Calculated properties

(100) monoclinic CaYAgS3 surface (P2_1/m), 21.9 Å thin film
functional: PBEsol
computed energy band gap: 0.81 eV

(001) tetragonal Ti5Se4 surface (I4/m), 3.4 Å thin film
functional: BEEF-vdW
remark: doubtful: it includes the strain energy of another functional's geometry
γ_surf: 1.13 J m-2

MgPb3S4 (R-3m), neutral Mg-on-S antisite (next to 3 Mg and 3 Pb), 32-atom cell, from the pure elements
functional: PBEsol
formation enthalpy: 3.27 eV

trigonal CsNaPbF6 (P312)
functional: SevenNet-0 (machine-learned potential)
polycrystalline shear modulus in the Voigt-Reuss-Hill approximation: 8.15 GPa
Young's modulus (Voigt–Reuss–Hill average): 20.94 GPa
elastic tensor component C11: 33.53 GPa
elastic tensor component C12: 15.19 GPa
elastic tensor component C13: 9.00 GPa
elastic tensor component C33: 19.71 GPa

triclinic AsNbO4 (P-1), 2D sheet, 2-layer
functional: HSE06+D3
conduction band minimum below the vacuum level: 2.98 eV

rhombohedral BiAsSe3 (R3m), 2D sheet, 2-layer
functional: LDA
computed energy band gap: 0.42 eV

(10-10) rhombohedral Ca4Zn3Sn surface (R-3m), 7.5 Å thin film
functional: HSE06
computed energy band gap: 0.00 eV

(11-20) trigonal LaPbSbO6 surface (P312), 8.2 Å thin film
functional: WC
computed energy band gap: 1.71 eV

Zr2Nb2CN (P4mm)
functional: r²SCAN
density of electronic states g(E) within roughly 0.4 eV on either side of the Fermi level: 0.657 states/eV per atom

(11-20) rhombohedral BaSrIrGa surface (R3m), 4.3 Å thin film
functional: HSE06
computed energy band gap: 0.00 eV

Sr2AgCu3P4 (P-4m2), neutral Ag-on-P antisite (site 1 of 3), 30-atom cell, from the pure elements
functional: HSE06
remark: doubtful: it includes the strain energy of another functional's geometry
formation enthalpy: 0.12 eV

Sc2Au3Ag (P4mm), (110) surface, 12.4 Å film
functional: SCAN+rVV10
remark: doubtful: it includes the strain energy of another functional's geometry
γ_surf: 1.42 J m-2

(110) tetragonal Ru3Ir2NiAl2 surface (P4/mmm), 7.7 Å thin film
functional: optB88-vdW
vacuum work function: 4.97 eV

trigonal MgZn2S2Se (P3m1), neutral V_Mg (next to 4 S), vs. pure elements, 48 atoms/cell
functional: LDA
remark: doubtful: it includes the strain energy of another functional's geometry
formation enthalpy: 5.88 eV

Mg2HfTiN4 (P2/m), Zr substituting for Hf, 1 in 4
functional: HSE06
computed largest eigenvalue gap in the neighborhood of the Fermi level: 1.583 eV
computed HOMO-LUMO energy gap ΔE_HL: 1.583 eV

tetragonal ScHf3Pt12 (P4/mmm), neutral Hf_Pt (site 1 of 5), vs. pure elements, 32 atoms/cell
functional: PBEsol
formation enthalpy: 1.11 eV

Zr3CoPtNiAl3 (P3), neutral O interstitial, 27-atom cell, from the pure elements
functional: LDA
remark: doubtful: it includes the strain energy of another functional's geometry
formation enthalpy: -3.01 eV

monoclinic Ta2Mo3S5Se5 (Cm)
functional: r2SCAN+D3(BJ)
formation energy per atom: -0.98 eV per atom

trigonal SrYZn2Ga2 (P-3m1), neutral Ga_Y, cell size N_atoms = 24
functional: WC
density of electronic states g(E) within roughly 0.4 eV on either side of the Fermi level: 0.457 states/eV per atom

rhombohedral ordered In0.25Ga0.75P0.75As0.25 (R3m), Si_As, 1/4 substitution
functional: PBEsol
remark: doubtful: the moment doesn't fit the electron count, so bands are partly filled on this k-mesh
total spin magnetic moment of the cell: 0.556 μ_B
maximum atom-resolved spin moment: 0.103 μ_B

rhombohedral ordered PbZr0.5Ti0.5O3 (R3m), Sb_Pb (site 2 of 2), 1/8 substitution
functional: HSE06
computed largest eigenvalue gap in the neighborhood of the Fermi level: 3.551 eV
computed HOMO-LUMO energy gap ΔE_HL: 0.000 eV
total spin magnetic moment of the cell: 1 μ_B
maximum atom-resolved spin moment: 0.201 μ_B

orthorhombic Ti2Rh (Cmcm), neutral V_Ti (next to 4 Rh and 10 Ti), supercell size: 36 atoms, chemical potential limit: Ti-rich
functional: PBEsol
formation enthalpy: 2.29 eV

CaGaI3 (C2/m), (110) surface, 19.4 Å film
functional: PBEsol
γ_surf: 0.19 J m-2

(11-20) rhombohedral Li4CaSb2 surface (R-3m), 9.3 Å thin film
functional: PET-MAD-S 1.6 (machine-learned potential)
γ_surf: 0.63 J m-2